crystal, symmetry, system, experiment, method, remark, result
TaNbSi2C4, "P3m1, #156", under biaxial strain of -1.5% in the (10-10) plane, -, LDA, -, "density of states within about 0.2 eV of the Fermi level 0.352 states/eV per atom; energy relative to the unstrained cell 7.423 meV/atom; mean in-plane stress, positive in tension -6.951 GPa"
Mg3ZnSe2Te2, R3m, -, -, HSE06, -, computed band gap 2.23 eV
Fe2Zn2OSe3, "C222, #21", -, -, HSE06, -, magnetic moment 0.00 μB/atom
Rb2TeBr5Cl, "I4, #79", -, -, SevenNet-l3i5 (machine-learned potential), -, highest zone-centre vibration of the computed cell 235.8 cm⁻¹; energy of mixing from Rb2TeBr6 and Rb2TeCl6 in the I4/m structure 1.037 meV/atom
TaWNb2P4, "Fmm2, #42", -, -, r2SCAN+SOC, -, formation energy -0.92 eV/atom
VWGe2Si2, "C2/m, #12", same cell size and shape as TaWGe2Si2, -, r2SCAN, -, mean distance to the nearest neighbour 2.648 Å; mean distance from the V site to its 10 nearest neighbours 2.663 Å
ZnLaRu2Ge2, "P4mm, #99", -, -, rev-vdW-DF2, -, volume 19.4 Å³/atom
RbPSe3, "Immm, #71", same cell size and shape as RbPS3, -, HSE06, -, computed band gap 1.23 eV
BaZnSn, "Cmcm, #63", -, -, HSE06, -, density of states within about 0.4 eV of the Fermi level 0.209 states/eV per atom
CdMnTe2, "Pmm2, #25", -, -, r2SCAN, not the ground state; without LO-TO splitting, highest zone-center phonon 196 cm-1
Pb7Se2Te5, "C2/m, #12", -, -, PBEsol, -, lowest optical phonon at the zone centre (negative if imaginary) 29.67 cm⁻¹
V4In2CO, "P-3m1, #164", -, -, HSE06, -, formation energy -0.64 eV/atom
Ca2PF, "Pmmn, #59", "(001) plane strained biaxially by +3%, remaining dimensions unchanged", -, rVV10, -, "energy relative to the unstrained cell 15.15 meV/atom; mean in-plane stress, positive in tension 3.685 GPa"
barium zirconium selenide, "Cmmm, #65", -, -, r2SCAN, -, density 5.312 g/cm³; mean distance to the nearest neighbour 2.782 Å; lattice constant a 7.246 Å; lattice constant b 15.37 Å; lattice constant c 5.227 Å; mean distance from the Se site to its 2 nearest neighbours 2.660 Å
Sr2Sc2Si2PN5, "P1, #1", -, -, r2SCAN, -, computed band gap 2.65 eV
In2SnBi2, "C2/m, #12", under biaxial strain of +0.5% in the (100) plane, -, PET-MAD-S 1.6 (machine-learned potential), doubtful: it relaxed to a cell whose proportions differ from the given one's by over 8%; without LO-TO splitting, highest zone-center phonon 140 cm-1
Hf2ZrAgN, "P4/mmm, #123", -, -, PET-OMat-S (machine-learned potential), -, lowest optical phonon at the zone centre (negative if imaginary) 103.6 cm⁻¹
Ti3Nb3Al2C4, P3m1, -, -, r2SCAN, -, resistivity at 300 K 37.5 μΩ cm
YZnSn2, "P4/nmm, #129", under biaxial strain of +1% in the (001) plane, -, MACE-MPA-0 (machine-learned potential), without LO-TO splitting, highest zone-center phonon 163 cm-1
Sn2HfGeN4, Cm, -, -, HSE06, -, computed smallest direct gap 2.276 eV
VNO, "P2_1/c, #14", -, -, r2SCAN, -, computed smallest direct gap 0.842 eV
TlBiS2, R-3m, at 2 GPa, TlBiS2 (R-3m) at ambient pressure: band gap = 0.4 eV, HSE06, -, computed band gap 0.74 eV
HfZrTiMnAl3, "P3m1, #156", -, -, HSE06, doubtful: it includes the strain energy of another functional's geometry, formation energy -0.35 eV/atom
InPO4, I41/amd, -, -, PBEsol, without LO-TO splitting, highest zone-center phonon 1027 cm-1